Compound & Symmetry & Case & Method & Remark & Result \\
\hline
InAsS & P21/m & Te substituting for As, 1 in 8 & HSE & doubtful: it includes the strain energy of another functional's geometry & substitution energy 0.45 eV \\
Ga4Al4NP7 & Cm & neutral P vacancy (site 3 of 7), 32-atom cell & GGA-PBEsol & doubtful & net spin moment of the cell 0.323 μB; largest spin moment on one atom 0.033 μB \\
Al₃N₂As & P3m1, no. 156 & - & HSE & - & density of states within about 0.4 eV of the Fermi level 0.068 states/eV per atom \\
RhBa₆Sb₂ & P31m, no. 157 & - & vdW-DF3-opt1 & - & density of states within about 0.4 eV of the Fermi level 0.847 states/eV per atom \\
AlB₂P₂As & Cmc2₁, no. 36 & - & r²SCAN & - & lattice constant a 3.440 Å; lattice constant b 18.45 Å; lattice constant c 5.705 Å \\
CuRh₅(010) slab & C2/m, no. 12 & thickness t = 7.5 Å & GGA-PBEsol & - & work function 5.20 eV \\
GaAuPt₆ & P4/mmm, no. 123 & Li incorporated on the Au sublattice (Li_Au), sublattice concentration 1/4 & GGA-PBEsol & - & density of states within about 0.4 eV of the Fermi level 0.828 states/eV per atom \\
Ni₃Co₂(110) slab & I4/mmm, no. 139 & thickness t = 5.2 Å & HSE & doubtful: the run may have ended in a false, metastable or unconverged electronic or spin state & density of states within about 0.2 eV of the Fermi level 0.164 states/eV per atom; spin polarisation near the Fermi level 37.13 %; largest spin moment on one atom 2.329 μB \\
ScBiS2 & C2/c & (010) surface, 7.3 Å film & GGA-PBEsol & - & surface energy 0.55 J/m2 \\
CrV(111) slab & Fd3̄m, no. 227 & thickness t = 10.0 Å & r2SCAN+rVV10 & - & surface energy 3.85 J/m2 \\
InCo₄Se₈ & F4̄3m, no. 216 & neutral Se-site vacancy (V_Se) (4-fold site), 26-atom supercell & rMS-RPBEl & - & density of states within about 0.4 eV of the Fermi level 0.507 states/eV per atom \\
Rh₂YCa(110) slab & P4/mmm, no. 123 & thickness t = 4.8 Å & HSE03 & doubtful: it includes the strain energy of another functional's geometry & surface energy 1.08 J/m2 \\
GaAuCa₂ & P4/mmm, no. 123 & neutral Ca-site vacancy (V_Ca), 32-atom supercell & GGA-PBEsol & - & density of states within about 0.4 eV of the Fermi level 0.550 states/eV per atom \\
Bi₂AsS(112̄0) slab & R3̄m, no. 166 & thickness t = 4.0 Å & HSE12s+SOC & - & work function 4.21 eV \\
BiGa₂In₆ & C2/m, no. 12 & - & vdW-DF3-opt1 & - & calculated band gap 0.00 eV \\
Zn₃Cd₃Se₂Te₄ & Pm, no. 6 & P incorporated on the Se sublattice (P_Se) (next to 4 Cd), sublattice concentration 1/4 & HSE & - & calculated widest gap near the Fermi level 1.548 eV; calculated gap between filled and empty levels 0.000 eV \\
HfPtGe & P-62m & (10-10) surface, 17.4 Å film & HISS & doubtful: it includes the strain energy of another functional's geometry & surface energy 2.41 J/m2 \\
Zn2Al3 & P-3m1 & Ni substituting for Al (next to 6 Al and 6 Zn), 1 in 21 & GGA-PBEsol & - & density of states within about 0.4 eV of the Fermi level 0.405 states/eV per atom \\
Li2PdI6 & - & K substituting for Li in a sheet, 1 in 8 & GGA-PBEsol & - & ionization energy 6.10 eV \\
Sn₂NiAuPd & P3m1, no. 156 & Sb incorporated on the Sn sublattice (Sb_Sn) (next to 3 Ni and 3 Pd), sublattice concentration 1/12 & GGA-PBEsol & - & substitution energy 0.37 eV \\
TaPt4 & I4/m & (101) surface, 13.3 Å film & HSE & - & work function 4.98 eV \\
RuSc₆P₂(101̄0) slab & P6̄2m, no. 189 & thickness t = 18.5 Å & GGA-PBEsol & - & work function 2.94 eV \\
Zn₆Mg₂S₅Se₃ & P3m1, no. 156 & Li incorporated on the Zn sublattice (Li_Zn) (site 3 of 6), sublattice concentration 1/18 & r2SCAN+SOC & doubtful: it includes the strain energy of another functional's geometry & substitution energy 0.39 eV \\
ScBa₂O₄(100) slab & I4/mmm, no. 139 & thickness t = 10.3 Å & r²SCAN & - & surface energy 0.85 J/m2 \\
In₂V₄CN & P3̄m1, no. 164 & - & HSE & doubtful: it includes the strain energy of another functional's geometry & formation energy -0.55 eV/atom \\
Au₃Ba₄ & R3̄m, no. 166 & - & GGA-PBEsol & - & formation energy -0.58 eV/atom \\
NbAsO₅(100) slab & P4/n, no. 85 & thickness t = 6.6 Å & MS0 & - & electron affinity 4.96 eV \\
RuPtNi2Al2 & P4mm & (110) surface, 5.9 Å film & PET-OMat-S (machine-learned potential) & - & surface energy 1.82 J/m2 \\
GaInSc₂N₄ & R3m, no. 160 & neutral In antisite on the Ga site (In_Ga), relative to the pure elements, supercell of 32 atoms & GGA-PBEsol & - & formation energy 0.84 eV \\
BiSn₃Au₃ & R3̄, no. 148 & - & r2SCAN+SOC & - & volume 26.6 Å³/atom \\
Sn₄CoMn(100) slab & I422, no. 97 & thickness t = 12.9 Å & WC & doubtful: it includes the strain energy of another functional's geometry & surface energy 1.00 J/m2 \\
ZnPd₁₄Sc & P4/mmm, no. 123 & neutral Zn antisite on the Pd site (Zn_Pd) (site 3 of 5), relative to the pure elements, supercell of 32 atoms & SevenNet-0 (machine-learned potential) & - & formation energy -1.14 eV \\